First-principles data

At the r²SCAN level, Hf$_5$ZrC [Cm, monoclinic] shows an average distance from Hf to the nearest atom of 2.256 angstrom and an average distance from Zr to the nearest atom of 2.290 angstrom.